PBEsol run on InS, sheet, +0.75% biaxial strain in its plane (remark: without LO-TO splitting) finished: top zone-centre optical mode = 286 cm⁻¹